First-principles data

| Formula | Symmetry | System | experiment | Functional | Remark | Surface energy σ [J/m^2] |
|---|---|---|---|---|---|---|
| Co1 Se1(11-20) surface | P63/mmc, #194 | 3.5 Å thin film | - | PBEsol | - | 0.16 |
| Ag2CuSn | P21/m | (010) surface, 4.5 Å film | - | PET-MAD-S 1.6 (machine-learned potential) | - | 0.80 |
| As2 Cd1 O6(11-20) surface | P-31m, #162 | 9.8 Å thin film | - | PBEsol | - | 1.12 |
| Ge2 Si4 Ta1 W2(010) surface | Cm, #8 | 4.6 Å thin film | - | MACE-MPA-0 (machine-learned potential) | - | 1.54 |
| BaSrSi4 | C2221 | (110) surface, 20.0 Å film | - | r²SCAN+SOC | doubtful: it includes the strain energy of another functional's geometry | 0.89 |
| Al2 Cu1(001) surface | Immm, #71 | 16.6 Å thin film | - | PW91 | doubtful: it includes the strain energy of another functional's geometry | 0.88 |
| Li5 Na1 P2(11-20) surface | P3m1, #156 | 6.5 Å thin film | - | MACE-MPA-0 (machine-learned potential) | - | 0.61 |
| C1 Hf2 N2 Zr1(010) surface | Imm2, #44 | 4.5 Å thin film | - | PBEsol | - | 1.88 |
| TaNb2HfC3 | R3m | (11-20) surface, 6.3 Å film | - | PET-OMAD-S (machine-learned potential) | - | 3.13 |
| Au(001) surface | Fm-3m, #225 | 6.1 Å thin film | Au (Fm-3m): mean surface energy = 1.35 J/m² (solid-vapor) | optB88-vdW | - | 1.14 |
| hexagonal close-packed Pd(10-10) surface | - | 14.4 Å thin film | Pd (fcc, Fm-3m): mean surface energy = 2.1 J/m² | PET-OMat-S (machine-learned potential) | - | 1.28 |
| Bi1 Ta1 Te4(100) surface | Pmn21, #31 | 5.8 Å thin film | - | PBE | doubtful: it includes the strain energy of another functional's geometry | 0.29 |